DFT results

CaAg6Al6 [C2/m, No. 12], neutral Ca-on-Ag antisite defect (Ca(Ag)) (site 1 of 3), relative to the pure elements, supercell of 26 atoms by DFT (r2SCAN) -> formation enthalpy -1.05 eV
HfNb2C2 [C2/m, No. 12], Mo-for-Nb substitution (Mo(Nb)), 1 of 14 replaced by DFT (r2SCAN) -> near-Fermi-level density of states (DOS, window half-width ≈ 0.4 eV) 0.299 states/eV per atom